According to r²SCAN molecular dynamics, the recoil ejection of Si from the surface of (2×1)-reconstructed silicon (100) surface with one hydrogen atom bonded to each dimer atom (kick along the outward normal to the Si atom, which has 4 Si-Si bonds to the surface and lies 2.61 Å below the highest atom, 1.18 nm² cell at 0 K) (remark: this method missed its lab check on differences between elements' cohesive energies; it passes close to another atom) has a min. recoil energy required for ejection of 12.0 eV and a recoil threshold in units of the frozen-atom removal energy of 1.32.